Computed values

We ran r2SCAN+rVV10 on rescaled r2SCAN geometries on one He atom captured by the Ti monovacancy in TiN (Fm-3m) (remark: not checked against measurements) and found that its log₁₀ c_v for 50% He trapping at 100 °C (c_v in vacancies per host atom) is -54.8, its log₁₀ c_v for 50% He trapping at 400 °C (c_v in vacancies per host atom) is -30.5 and its log₁₀ c_v for 50% He trapping at 800 °C (c_v in vacancies per host atom) is -19.3.
We ran RPBE on rescaled r2SCAN geometries on one He atom captured by the Ni monovacancy in NiSi (Pnma) (remark: not checked against measurements) and found that its log₁₀ c_v for 50% He trapping at 100 °C (c_v in vacancies per host atom) is -22.9, its log₁₀ c_v for 50% He trapping at 400 °C (c_v in vacancies per host atom) is -12.9 and its log₁₀ c_v for 50% He trapping at 800 °C (c_v in vacancies per host atom) is -8.3.
We ran r2SCAN+rVV10 on rescaled r2SCAN geometries on one He atom captured by the Cu monovacancy in Al2Cu (I4/mcm) (remark: not checked against measurements) and found that its log₁₀ c_v for 50% He trapping at 100 °C (c_v in vacancies per host atom) is -9.4, its log₁₀ c_v for 50% He trapping at 400 °C (c_v in vacancies per host atom) is -5.9 and its log₁₀ c_v for 50% He trapping at 800 °C (c_v in vacancies per host atom) is -4.2.